First-principles data

With PBE0-D3(BJ)/SMD//B3LYP-D4, we obtain for Si–As bond cleavage in SiH$_{2}$(OH)–AsH$_{2}$ (cluster model of As-doped Si) by aqueous NH$_{2}$O⁻ (3 extra explicit H2O, [etchant] = 1 M, associative pathway) (remark: this method missed its lab check) a Gibbs energy of activation at 25 °C taken as the largest increase from the reactants or any preceding minimum of 36.4 kJ mol⁻¹ and a base-10 logarithm of the per-bond Eyring rate in s⁻¹ at 25 °C and an etchant concentration of 1 mol L⁻¹ of 6.4. With PBE0-D3(BJ)/SMD//B3LYP-D4, we obtain for the aqueous cleavage of the Si-Si bond of Si(OH)3-Si(OH)3 (a cluster model of silicon) by OH⁻ (3 further explicit waters, etchant at 1 mol/L, associative path) (remark: this method missed its lab check; B3LYP-D4 and ωB97M-V disagree, so the saddle may be misplaced) a Gibbs energy of activation at 25 °C taken as the largest increase from the reactants or any preceding minimum of 62.5 kJ mol⁻¹ and a base-10 logarithm of the per-bond Eyring rate in s⁻¹ at 25 °C and an etchant concentration of 1 mol L⁻¹ of 1.8. Calculations on the aqueous-phase oxidation of GeH$_{2}$(SiH$_{3}$)-SiH$_{3}$ (a model cluster for SiGe) with H$_{2}$O$_{2}$ at the Ge-Si bond (explicit solvation by 6 further H2O, 1 mol/L etchant, a pathway other than the lowest identified, oxidation proceeding in one step) with ωB97M-V/SMD//B3LYP-D4 (remark: this method missed its lab check; ωB97M-V's barriers for Ge and SiGe are far above those from measured etch rates) yield a Gibbs energy of activation at 25 °C taken as the largest increase from the reactants or any preceding minimum of 128.4 kJ mol⁻¹. With ωB97M-V/C-PCM//B3LYP-D4, we obtain for OH⁻-induced cleavage of the Si-C bond of SiF$_{3}$-CH$_{2}$NH$_{2}$ in water (cluster model of an as-deposited or plasma-treated low-k film) (3 extra explicit H2O, [etchant] = 1 M, associative pathway) (remark: this method missed its lab check) a Gibbs energy of activation at 25 °C taken as the largest increase from the reactants or any preceding minimum of 114.5 kJ mol⁻¹ and a base-10 logarithm of the per-bond Eyring rate in s⁻¹ at 25 °C and an etchant concentration of 1 mol L⁻¹ of -7.3. With LC-ωPBE-D3(BJ)/SMD//B3LYP-D4, we obtain for Ge(OH)$_{3}$-GeH$_{3}$ + HF + H$_{3}$O⁺ in water, Ge-Ge bond cleavage (cluster model of germanium) (associative route in 1 M pre-associated etchant with 3 extra explicit solvent waters, an alternative to the lowest-lying route located) (remark: this method missed its lab check; ωB97M-V's barriers for Ge and SiGe are far above those from measured etch rates) a Gibbs energy of activation at 25 °C taken as the largest increase from the reactants or any preceding minimum of 200.9 kJ mol⁻¹. With LC-ωPBE-D3(BJ)/SMD//B3LYP-D4, we obtain for Ta-O bond breaking by H2O in the water-solvated TaO(OH)$_{2}$-OTaO(OH)$_{2}$ cluster model of Ta$_{2}$O$_{5}$ (pure-water hydrolysis, 4 explicit water molecules added) (remark: this method missed its lab check; the metal has fewer neighbors than in many solids, so may react far more easily than its film; the metal may hold too few waters; ωB97M-V's barriers on metals are below measured ones; forms with a further bridge, which can be much lower, were left out) a Gibbs energy of activation at 25 °C taken as the largest increase from the reactants or any preceding minimum of 65.9 kJ mol⁻¹ and a log10 k (Eyring, per bond, k in s⁻¹, 25 °C, pure water) of 1.2. With PBE0-D3(BJ)/SMD//B3LYP-D4, we obtain for the aqueous cleavage of the Hf-O bond of Hf(OH)3-OHf(OH)3 (a cluster model of HfO2) by acid hydrolysis with H3O⁺ (2 further explicit waters, etchant at 1 mol/L, hydrolysis) (remark: this method missed its lab check; the metal has fewer neighbors than in many solids, so may react far more easily than its film; the metal may hold too few waters; ωB97M-V's barriers on metals are below measured ones; forms with a further bridge, which can be much lower, were left out) a Gibbs energy of activation at 25 °C taken as the largest increase from the reactants or any preceding minimum of 49.1 kJ mol⁻¹ and a base-10 logarithm of the per-bond Eyring rate in s⁻¹ at 25 °C and an etchant concentration of 1 mol L⁻¹ of 4.2. With LC-ωPBE-D3(BJ)/SMD//B3LYP-D4, we obtain for the aqueous cleavage of the Si-O bond of Si(CH3)2-O in the ring Si(CH3)2O(SiH2O) (a cluster model of a low-k organosilicate) by F⁻ (3 extra explicit H2O, [etchant] = 1 M, associative pathway) (remark: this method missed its lab check) a Gibbs energy of activation at 25 °C taken as the largest increase from the reactants or any preceding minimum of 40.1 kJ mol⁻¹ and a base-10 logarithm of the per-bond Eyring rate in s⁻¹ at 25 °C and an etchant concentration of 1 mol L⁻¹ of 5.8. Calculations on H$_{3}$PO$_{4}$-induced splitting of Sc(OH)F(H$_{2}$O)-NHSc(OH)$_{2}$(H$_{2}$O) (ScN model cluster) at its Sc–N bond under aqueous conditions (microsolvated by 3 additional H2O, etchant at 1 M, associative route (new group binds the metal first), not the lowest identified) with ωB97M-V/C-PCM//B3LYP-D4 (remark: this method missed its lab check; the metal has fewer neighbors than in many solids, so may react far more easily than its film; the metal may hold too few waters; ωB97M-V's barriers on metals are below measured ones; forms with a further bridge, which can be much lower, were left out) yield a Gibbs energy of activation at 25 °C taken as the largest increase from the reactants or any preceding minimum of 72.1 kJ mol⁻¹. Calculations on F⁻-induced Ge-Ge bond breaking in GeH$_{2}$(GeH$_{3}$)-GeH$_{3}$ (a germanium cluster model) in water (plus 6 explicit H2O, etchant conc. 1 M, proceeding directly with no adduct on a path other than the lowest found) with PBE0-D3(BJ)/SMD//B3LYP-D4 (remark: this method missed its lab check; rough, as a constrained structure stands in for a saddle; ωB97M-V's barriers for Ge and SiGe are far above those from measured etch rates) yield a Gibbs energy of activation at 25 °C taken as the largest increase from the reactants or any preceding minimum of 156.0 kJ mol⁻¹. With ωB97M-V/C-PCM//B3LYP-D4, we obtain for Si-N bond breaking by H$_{2}$F$_{3}$⁻(aq) in SiCN modeled as a Si(CH$_{3}$)(NH$_{2}$)$_{2}$-NHSiH$_{3}$ cluster (3 extra explicit H2O, [etchant] = 1 M, associative alternative to the lowest pathway found) (remark: this method missed its lab check; rough, as a constrained structure stands in for a saddle; ωB97M-V's Si-N barriers are far below those from measured etch rates) a Gibbs energy of activation at 25 °C taken as the largest increase from the reactants or any preceding minimum of 41.4 kJ mol⁻¹. Calculations on the aqueous oxidation of the Si-Sb bond of SiH2(OH)-SbH2 (a cluster model of antimony-doped silicon) by ClO⁻ (3 additional explicit water molecules, 1 M etchant, single-step oxidation) with PBE0-D3(BJ)/SMD//B3LYP-D4 (remark: this method missed its lab check; only the oxidant's O transfer was searched, and its Cl transfer may be much faster) yield a Gibbs energy of activation at 25 °C taken as the largest increase from the reactants or any preceding minimum of 43.0 kJ mol⁻¹ and a base-10 logarithm of the per-bond Eyring rate in s⁻¹ at 25 °C and an etchant concentration of 1 mol L⁻¹ of 5.3. Calculations on the aqueous cleavage of the Zr-O bond of Zr(OSiH$_{3}$)$_{2}$(OH)-OSiH$_{3}$ (a cluster model of a silicate of Zr) by water (pure-water hydrolysis, 3 explicit water molecules added) with PBE0-D3(BJ)/SMD//B3LYP-D4 (remark: this method missed its lab check; the metal has fewer neighbors than in many solids, so may react far more easily than its film; the metal may hold too few waters; ωB97M-V's barriers on metals are below measured ones; forms with a further bridge, which can be much lower, were left out) yield a Gibbs energy of activation at 25 °C taken as the largest increase from the reactants or any preceding minimum of 42.2 kJ mol⁻¹ and a log10 k (Eyring, per bond, k in s⁻¹, 25 °C, pure water) of 5.4. With ωB97M-V/SMD//B3LYP-D4, we obtain for H$_{3}$O⁺-assisted cleavage of the Si–N bond by HF in water for the SiF$_{3}$-NHCH$_{3}$ cluster model of SiCN (explicit solvation by 3 extra waters, 1 molar etchant in preassociated form, associative channel) (remark: this method missed its lab check; ωB97M-V's Si-N barriers are far below those from measured etch rates) a Gibbs energy of activation at 25 °C taken as the largest increase from the reactants or any preceding minimum of 72.6 kJ mol⁻¹ and a log10 of the reaction rate per bond in 1/s from the Eyring equation at 25 °C with the preassociated etchant complex at 1 M of 0.1. Calculations on the aqueous oxidation of the Si-H bond of Si(OH)3-H by H2O2 with F⁻ (3 further explicit waters, etchant at 1 mol/L, its parts already together, an alternative to the lowest path found, multistep oxidation) with ωB97M-V/SMD//B3LYP-D4 (remark: this method missed its lab check; probably too high, as this functional overestimates saddles with a long O-O bond) yield a Gibbs energy of activation at 25 °C taken as the largest increase from the reactants or any preceding minimum of 107.2 kJ mol⁻¹. With ωB97M-V/C-PCM//B3LYP-D4, we obtain for the aqueous cleavage of the Si-C bond of SiF3-C≡CH (a cluster model of a low-k film, as made or after a plasma) by acid hydrolysis with H3O⁺ (3 further explicit waters, etchant at 1 mol/L, an alternative to the lowest path found, associative path) (remark: this method missed its lab check; probably too high, as the hydronium must stay beside the bond) a Gibbs energy of activation at 25 °C taken as the largest increase from the reactants or any preceding minimum of 138.5 kJ mol⁻¹.